crystal	space group	case	functional	computed band gap [eV]
SnGeSe2	P21/m	sheet, 1 layer	rev-vdW-DF2	0.8